Relaxed structures from a DFT study of As on Se's site at the Se core of the 30° Shockley partial in ZnSe (F-43m)

They can include metastable forms and reference structures, such as a clean host or a free molecule. Learned potentials proposed many of the starting structures, and made any amorphous part.

The defect in the dipole's cell (AsSe287Zn288, charge +1), relaxed in r2SCAN:
576
Lattice="21.4935 -19.6491 0.9503 20.2659 19.6491 -1.1305 0 0 16.0278" pbc="T T T"
Zn 27.242 10.264 -0.524
Se 27.238 12.692 -0.489
Se 15.686 6.084 -0.362
Zn 24.966 6.981 -0.408
Se 17.986 9.376 -0.369
Se 24.941 9.417 -0.43
Zn 13.333 10.189 -0.438
Zn 20.303 10.206 -0.372
Se 13.356 12.659 -0.436
Se 20.314 12.658 -0.355
Zn 15.69 13.46 -0.363
Zn 22.632 13.496 -0.39
Zn 22.759 3.688 -0.262
Se 22.675 6.133 -0.343
Zn 18.005 6.919 -0.328
Se 22.666 15.944 -0.325
Zn 18.076 16.753 -0.275
Se 20.482 2.845 -0.236
Se 25.258 -0.424 -0.05
Zn 20.632 0.397 -0.053
Zn 27.499 0.468 -0.078
Se 18.357 -0.441 -0.038
Zn 15.787 3.634 0.036
Se 16.183 -3.735 0.15
Se 23.126 -3.686 0.112
Zn 18.463 -2.889 0.109
Zn 25.432 -2.882 0.133
Se 30.205 -3.621 0.235
Se 13.922 -6.979 0.33
Zn 30.18 -6.119 0.317
Zn 11.544 -2.876 0.292
Zn 13.701 0.305 0.302
Zn 9.291 -6.147 0.539
Se 9.27 -3.727 0.613
Zn 32.557 -2.914 0.573
Se 37.231 -3.726 0.658
Zn 4.724 -2.858 0.739
Se 4.811 -0.405 0.84
Se 39.687 -0.435 0.796
Se 32.77 -0.42 0.85
Zn 2.539 0.42 0.939
Zn 37.412 0.409 0.85
As 13.699 2.663 0.905
Zn 9.351 0.22 1
Se 37.576 2.856 1.053
Se 9.562 2.779 1.246
Zn 5.074 3.681 1.169
Zn 11.678 3.837 1.158
Zn 33.084 3.794 1.2
Se 33.066 6.207 1.268
Zn 30.747 0.671 1.407
Zn 7.472 6.923 1.359
Se 30.757 3.035 1.456
Se 12.081 6.202 1.465
Zn 28.417 7.034 1.459
Se 28.408 9.455 1.467
Zn 26.092 13.516 1.529
Se 26.138 6.163 1.592
Zn 14.489 6.88 1.602
Se 14.486 9.355 1.576
Se 21.477 9.404 1.629
Zn 16.813 10.179 1.628
Zn 23.784 10.237 1.582
Se 16.838 12.642 1.64
Se 23.78 12.677 1.605
Zn 26.178 3.729 1.672
Se 19.218 6.122 1.674
Zn 21.515 6.96 1.661
Zn 19.163 13.47 1.653
Se 19.21 15.927 1.72
Zn 21.538 16.77 1.692
Se 23.92 2.859 1.761
Zn 19.448 3.682 1.809
Zn 24.082 0.416 1.938
Se 17.215 2.79 1.858
Se 21.807 -0.425 1.965
Se 28.715 -0.405 1.952
Zn 17.248 0.335 1.996
Se 24.222 -16.773 2.089
Zn 19.632 -15.951 2.124
Se 19.642 -3.697 2.122
Zn 21.938 -2.877 2.105
Se 15.037 -0.635 2.103
Se 19.697 -13.501 2.2
Se 26.634 -13.501 2.197
Zn 22.017 -12.675 2.175
Se 22.038 -10.219 2.206
Zn 17.418 -9.407 2.246
Zn 24.356 -9.407 2.215
Se 17.391 -6.968 2.235
Se 24.354 -6.944 2.195
Zn 19.693 -6.146 2.189
Zn 26.671 -6.146 2.234
Se 26.642 -3.672 2.157
Zn 15.032 -3.051 2.198
Zn 28.962 -2.89 2.197
Zn 15.123 -12.649 2.287
Se 15.104 -10.22 2.325
Se 29.004 -10.245 2.295
Se 31.347 -6.935 2.342
Zn 12.747 -6.163 2.337
Se 12.713 -3.745 2.285
Zn 31.315 -9.415 2.384
Zn 10.459 -9.393 2.478
Se 10.442 -6.972 2.525
Zn 33.688 -6.178 2.512
Se 33.734 -3.7 2.58
Zn 8.14 -2.818 2.633
Se 5.836 -3.703 2.727
Zn 36.089 -2.907 2.665
Se 36.232 -0.441 2.84
Zn 40.854 0.411 2.808
Se 1.375 -0.42 2.932
Zn 6.022 0.355 2.852
Zn 33.991 0.46 2.876
Se 8.248 -0.45 2.98
Zn 36.473 3.711 3.069
Se 6.207 2.84 3.173
Se 34.149 2.885 3.183
Zn 8.567 3.55 3.347
Zn 31.912 7.024 3.29
Se 13.734 2.661 3.433
Se 8.632 6.058 3.367
Zn 29.562 3.83 3.476
Se 29.593 6.236 3.45
Zn 10.919 6.94 3.494
Se 10.987 9.407 3.453
Zn 27.248 10.268 3.484
Se 27.245 12.696 3.518
Se 15.71 6.072 3.611
Zn 24.974 6.987 3.602
Se 17.992 9.377 3.63
Se 24.947 9.423 3.579
Zn 13.326 10.183 3.567
Zn 20.308 10.209 3.634
Se 13.353 12.654 3.57
Zn 15.687 13.458 3.643
Zn 22.634 13.497 3.618
Se 27.344 2.893 3.685
Se 22.685 6.139 3.669
Zn 18.02 6.921 3.661
Se 20.316 12.66 3.652
Se 22.667 15.944 3.684
Zn 18.075 16.753 3.731
Se 11.518 -0.502 3.848
Se 20.537 2.846 3.845
Zn 15.971 3.615 3.772
Zn 22.803 3.697 3.783
Zn 27.501 0.47 3.932
Se 18.398 -0.455 4.022
Se 25.259 -0.422 3.961
Zn 13.781 0.172 4.028
Zn 20.667 0.395 3.975
Se 20.757 -16.784 4.119
Zn 23.086 -15.951 4.099
Se 23.126 -3.684 4.123
Zn 18.48 -2.903 4.135
Zn 25.432 -2.88 4.142
Se 23.159 -13.492 4.176
Zn 18.562 -12.673 4.213
Zn 25.484 -12.678 4.2
Se 18.567 -10.227 4.248
Se 25.519 -10.213 4.224
Zn 20.879 -9.406 4.212
Se 20.864 -6.953 4.198
Zn 23.173 -6.142 4.192
Se 16.203 -3.76 4.223
Se 30.203 -3.62 4.244
Se 16.244 -13.498 4.279
Zn 13.943 -9.404 4.339
Zn 27.843 -9.411 4.286
Se 13.919 -6.977 4.336
Se 27.859 -6.934 4.252
Zn 16.232 -6.191 4.263
Zn 30.179 -6.119 4.329
Zn 11.589 -2.848 4.319
Se 11.626 -10.204 4.465
Zn 9.295 -6.129 4.549
Se 9.292 -3.716 4.606
Zn 32.556 -2.914 4.582
Se 37.23 -3.728 4.664
Zn 4.723 -2.859 4.75
Se 39.686 -0.435 4.8
Se 4.803 -0.407 4.857
Se 32.769 -0.419 4.859
Zn 2.534 0.42 4.947
Zn 37.411 0.41 4.856
Se 37.575 2.856 5.061
Zn 5.072 3.684 5.167
Zn 33.083 3.795 5.209
Se 9.907 2.75 5.323
Se 33.065 6.208 5.276
Zn 7.478 6.93 5.347
Zn 30.747 0.672 5.417
Zn 12.172 3.631 5.444
Se 30.756 3.036 5.466
Se 12.199 6.087 5.45
Zn 28.42 7.038 5.468
Se 28.412 9.459 5.476
Zn 26.097 13.517 5.534
Se 26.142 6.165 5.604
Zn 14.533 6.895 5.595
Se 14.503 9.362 5.571
Se 21.473 9.399 5.636
Zn 16.825 10.185 5.629
Zn 23.781 10.237 5.589
Se 16.841 12.645 5.645
Se 23.783 12.678 5.612
Zn 10.309 0.245 5.746
Zn 26.193 3.733 5.693
Se 19.198 6.121 5.68
Zn 21.504 6.952 5.667
Zn 19.165 13.473 5.66
Se 19.208 15.928 5.726
Zn 21.534 16.772 5.698
Se 17.038 2.826 5.83
Se 23.939 2.858 5.8
Zn 19.324 3.674 5.81
Se 21.821 -0.426 5.998
Se 28.715 -0.403 5.962
Zn 17.212 0.371 5.995
Zn 24.094 0.415 5.958
Se 24.223 -16.772 6.099
Zn 19.631 -15.95 6.131
Zn 21.946 -2.878 6.122
Se 14.949 -0.47 6.075
Se 19.695 -13.5 6.21
Se 26.636 -13.497 6.201
Zn 22.015 -12.673 6.184
Se 22.036 -10.216 6.216
Zn 24.354 -9.404 6.224
Se 24.352 -6.942 6.204
Zn 19.698 -6.146 6.206
Zn 26.669 -6.145 6.244
Se 19.651 -3.698 6.151
Se 26.641 -3.671 6.166
Zn 15.011 -2.916 6.203
Zn 28.961 -2.888 6.205
Zn 15.122 -12.647 6.295
Se 15.103 -10.217 6.334
Se 29.005 -10.242 6.295
Zn 17.418 -9.412 6.264
Se 17.398 -6.974 6.267
Se 12.729 -3.735 6.306
Zn 31.322 -9.425 6.397
Se 31.349 -6.943 6.35
Zn 12.76 -6.158 6.351
Zn 10.464 -9.389 6.485
Se 10.451 -6.967 6.529
Zn 33.689 -6.182 6.519
Se 33.734 -3.703 6.586
Zn 8.172 -2.862 6.637
Se 5.851 -3.697 6.731
Zn 36.089 -2.909 6.671
Se 36.234 -0.443 6.846
Zn 5.982 0.441 6.844
Zn 40.848 0.411 6.814
Se 1.367 -0.419 6.937
Se 8.225 -0.432 6.864
Zn 33.993 0.46 6.883
Se 6.283 2.886 7.146
Zn 36.473 3.713 7.076
Se 34.15 2.885 7.19
Zn 8.681 3.624 7.278
Se 8.666 6.103 7.343
Zn 31.914 7.029 7.299
Se 11.009 9.365 7.444
Se 13.457 2.816 7.49
Zn 29.566 3.833 7.489
Se 29.594 6.239 7.46
Zn 11 6.877 7.464
Zn 27.243 10.265 7.491
Se 27.241 12.692 7.525
Se 15.694 6.106 7.631
Zn 24.963 6.981 7.609
Se 17.99 9.38 7.638
Se 24.942 9.418 7.586
Zn 13.332 10.175 7.566
Zn 20.306 10.208 7.64
Se 13.356 12.648 7.574
Zn 15.688 13.455 7.649
Zn 22.633 13.497 7.624
Se 27.349 2.893 7.704
Se 22.671 6.134 7.676
Zn 18.013 6.924 7.675
Se 20.315 12.659 7.658
Se 22.667 15.944 7.687
Zn 18.074 16.751 7.738
Se 20.466 2.851 7.836
Zn 15.762 3.651 7.755
Zn 22.748 3.691 7.785
Se 11.458 -0.463 7.936
Zn 27.504 0.47 7.945
Se 18.359 -0.426 8.024
Se 25.263 -0.421 7.981
Zn 13.702 0.372 8.014
Zn 20.638 0.403 7.982
Se 20.755 -16.785 8.125
Zn 23.083 -15.949 8.104
Se 23.128 -3.682 8.14
Zn 18.467 -2.876 8.143
Se 23.162 -13.491 8.181
Zn 18.56 -12.671 8.223
Zn 25.489 -12.679 8.204
Se 25.52 -10.214 8.229
Zn 20.878 -9.402 8.222
Se 20.865 -6.95 8.214
Zn 23.174 -6.14 8.203
Se 16.18 -3.702 8.214
Se 30.205 -3.621 8.248
Zn 25.434 -2.879 8.153
Se 16.243 -13.496 8.287
Se 18.567 -10.225 8.264
Zn 13.946 -9.398 8.348
Zn 27.846 -9.421 8.291
Se 13.923 -6.969 8.348
Se 27.861 -6.941 8.257
Zn 16.222 -6.143 8.265
Zn 30.179 -6.119 8.332
Zn 11.554 -2.872 8.3
Se 11.629 -10.199 8.474
Zn 9.294 -6.145 8.551
Se 9.278 -3.726 8.621
Zn 32.558 -2.916 8.588
Se 37.23 -3.73 8.671
Zn 4.725 -2.856 8.747
Se 4.806 -0.404 8.838
Se 39.685 -0.437 8.808
Se 32.773 -0.421 8.865
Zn 2.537 0.424 8.944
Zn 37.41 0.408 8.864
Zn 9.365 0.268 9.019
Se 37.573 2.855 9.066
Zn 5.1 3.681 9.146
Zn 33.09 3.798 9.216
Se 9.805 2.764 9.301
Se 33.069 6.212 9.284
Zn 7.501 6.908 9.349
Zn 30.753 0.673 9.424
Se 30.764 3.036 9.473
Zn 12.162 3.533 9.452
Se 12.162 6.041 9.494
Zn 28.414 7.035 9.475
Se 28.409 9.457 9.483
Zn 26.087 13.511 9.541
Se 26.133 6.162 9.61
Zn 14.48 6.888 9.612
Se 14.492 9.357 9.582
Se 21.466 9.392 9.643
Zn 16.818 10.179 9.637
Zn 23.774 10.229 9.596
Se 23.775 12.67 9.619
Zn 26.164 3.729 9.698
Se 19.184 6.118 9.691
Zn 21.49 6.945 9.676
Se 16.838 12.641 9.653
Zn 19.163 13.47 9.666
Se 19.209 15.926 9.733
Zn 21.537 16.77 9.703
Se 16.932 2.854 9.809
Se 23.902 2.859 9.8
Zn 19.242 3.665 9.806
Se 21.794 -0.418 10.006
Se 28.723 -0.404 9.969
Zn 17.151 0.4 9.992
Zn 24.073 0.416 9.965
Se 24.24 -16.77 10.09
Zn 19.628 -15.953 10.135
Zn 21.935 -2.87 10.131
Se 14.873 -0.406 10.051
Se 19.696 -13.504 10.214
Se 26.651 -13.5 10.2
Zn 22.014 -12.674 10.186
Se 22.039 -10.219 10.22
Zn 24.354 -9.404 10.227
Se 24.357 -6.943 10.209
Zn 19.691 -6.13 10.214
Zn 26.672 -6.143 10.245
Se 19.635 -3.679 10.16
Se 26.647 -3.672 10.172
Zn 14.977 -2.861 10.191
Zn 28.966 -2.888 10.21
Zn 15.125 -12.641 10.304
Se 29.012 -10.256 10.298
Se 15.106 -10.21 10.343
Zn 17.414 -9.387 10.27
Se 17.386 -6.943 10.271
Se 31.351 -6.95 10.347
Se 12.708 -3.715 10.303
Zn 31.327 -9.434 10.37
Zn 12.753 -6.137 10.351
Zn 10.462 -9.385 10.493
Se 10.448 -6.962 10.539
Zn 33.69 -6.186 10.523
Se 33.735 -3.707 10.592
Zn 8.133 -2.82 10.632
Se 5.83 -3.707 10.736
Zn 36.089 -2.911 10.678
Zn 6.007 0.355 10.848
Zn 40.853 0.409 10.819
Se 1.374 -0.42 10.939
Se 36.234 -0.444 10.854
Zn 33.995 0.46 10.89
Se 8.227 -0.453 10.969
Zn 36.476 3.712 11.084
Se 6.213 2.839 11.156
Se 34.152 2.885 11.197
Zn 8.577 3.521 11.273
Zn 31.914 7.031 11.304
Se 8.652 6.048 11.361
Zn 10.95 6.937 11.436
Se 10.994 9.399 11.444
Zn 29.564 3.832 11.49
Se 29.594 6.239 11.464
Zn 27.238 10.261 11.498
Se 27.237 12.688 11.531
Se 13.413 2.795 11.575
Se 15.683 6.107 11.638
Zn 24.954 6.974 11.616
Se 17.984 9.378 11.648
Se 24.936 9.412 11.593
Zn 13.333 10.177 11.575
Zn 20.303 10.205 11.649
Se 13.355 12.65 11.583
Zn 22.63 13.494 11.631
Se 27.348 2.891 11.696
Se 22.659 6.128 11.684
Zn 18.005 6.924 11.686
Se 20.312 12.656 11.666
Zn 15.688 13.455 11.656
Se 22.663 15.942 11.697
Zn 18.076 16.752 11.744
Se 20.403 2.857 11.839
Zn 15.724 3.654 11.806
Zn 22.7 3.683 11.787
Se 11.443 -0.513 11.865
Zn 27.503 0.468 11.947
Se 18.301 -0.398 12.03
Se 25.263 -0.426 11.976
Zn 20.594 0.409 11.985
Se 20.756 -16.786 12.126
Zn 23.084 -15.951 12.092
Se 23.131 -3.687 12.137
Zn 18.439 -2.853 12.147
Zn 13.648 0.29 12.09
Se 23.161 -13.493 12.181
Zn 18.563 -12.673 12.225
Zn 25.486 -12.676 12.193
Se 25.521 -10.212 12.23
Zn 20.883 -9.406 12.226
Se 20.87 -6.954 12.21
Zn 23.178 -6.144 12.207
Se 16.142 -3.654 12.218
Zn 25.436 -2.883 12.156
Se 16.245 -13.497 12.293
Se 18.571 -10.227 12.258
Zn 27.844 -9.409 12.28
Se 27.862 -6.934 12.259
Zn 16.208 -6.104 12.269
Zn 30.182 -6.118 12.328
Se 30.207 -3.62 12.253
Zn 11.561 -2.855 12.341
Zn 13.945 -9.387 12.354
Se 13.917 -6.955 12.351
Se 11.629 -10.195 12.479
Zn 9.287 -6.136 12.561
Se 9.27 -3.723 12.615
Zn 32.559 -2.915 12.594
Se 37.231 -3.73 12.678
Zn 4.719 -2.862 12.758
Se 39.689 -0.436 12.815
Se 4.795 -0.409 12.861
Se 32.772 -0.421 12.871
Zn 37.413 0.409 12.87
Zn 2.527 0.418 12.956
Zn 11.821 3.857 12.988
Se 37.579 2.856 13.073
Zn 5.045 3.694 13.134
Zn 33.086 3.796 13.222
Se 33.066 6.209 13.289
Zn 7.466 6.946 13.312
Zn 30.75 0.671 13.428
Se 9.761 2.749 13.364
Se 30.759 3.035 13.477
Se 12.15 6.171 13.507
Zn 28.415 7.035 13.48
Se 28.41 9.457 13.488
Zn 26.09 13.512 13.547
Se 26.136 6.161 13.612
Zn 14.532 6.897 13.632
Se 14.494 9.364 13.597
Zn 23.772 10.229 13.603
Se 23.776 12.672 13.625
Zn 26.173 3.729 13.689
Se 19.174 6.112 13.701
Zn 21.484 6.939 13.686
Se 21.463 9.389 13.651
Zn 16.821 10.184 13.65
Se 16.839 12.644 13.661
Zn 19.164 13.472 13.674
Se 19.208 15.927 13.741
Zn 21.535 16.771 13.713
Zn 10.278 0.229 13.776
Se 23.916 2.853 13.774
Zn 19.181 3.657 13.832
Se 16.845 2.875 13.906
Se 21.799 -0.426 13.982
Se 28.719 -0.406 13.974
Zn 17.111 0.419 14.025
Zn 24.075 0.411 13.957
Se 24.206 -16.773 14.096
Zn 19.636 -15.952 14.142
Se 19.639 -3.692 14.137
Zn 21.936 -2.877 14.124
Se 19.7 -13.503 14.22
Se 26.629 -13.492 14.198
Zn 22.02 -12.677 14.193
Se 22.042 -10.221 14.226
Zn 24.36 -9.409 14.235
Se 17.393 -6.963 14.244
Se 24.358 -6.947 14.216
Zn 19.695 -6.14 14.208
Se 26.646 -3.675 14.179
Zn 28.965 -2.892 14.217
Zn 14.967 -2.819 14.228
Se 14.821 -0.355 14.168
Zn 15.123 -12.645 14.307
Se 15.104 -10.215 14.343
Se 29.001 -10.23 14.294
Zn 17.417 -9.403 14.263
Zn 26.674 -6.149 14.255
Se 12.715 -3.725 14.324
Zn 31.313 -9.406 14.375
Se 31.348 -6.93 14.353
Zn 12.757 -6.15 14.369
Zn 10.461 -9.387 14.499
Se 10.448 -6.963 14.544
Zn 33.692 -6.18 14.53
Se 33.736 -3.701 14.6
Se 5.839 -3.701 14.745
Zn 8.161 -2.876 14.651
Zn 36.091 -2.908 14.685
Zn 40.851 0.411 14.83
Se 8.2 -0.442 14.882
Se 36.235 -0.442 14.86
Zn 5.954 0.433 14.856
Zn 33.994 0.46 14.897
Se 1.371 -0.419 14.954
Se 6.173 2.885 15.147
Zn 36.476 3.712 15.089
Se 34.151 2.884 15.203
Zn 8.498 3.686 15.26
Se 8.604 6.148 15.348
Zn 31.911 7.025 15.31
Zn 29.561 3.829 15.496
Se 29.592 6.236 15.47
Zn 10.898 6.996 15.472
Se 10.984 9.447 15.45
Se 27.343 2.891 15.7
Se 11.448 -0.462 15.964
Se 20.756 -16.785 16.139
Zn 23.085 -15.951 16.116
Se 23.163 -13.493 16.195
Zn 18.563 -12.673 16.231
Zn 25.491 -12.683 16.214
Se 25.523 -10.217 16.244
Zn 20.881 -9.407 16.23
Se 20.865 -6.954 16.214
Zn 23.174 -6.144 16.211
Se 16.245 -13.497 16.298
Se 18.568 -10.227 16.263
Zn 27.848 -9.421 16.303
Se 27.863 -6.942 16.272
Zn 16.226 -6.169 16.25
Zn 13.944 -9.406 16.359
Se 11.626 -10.203 16.486
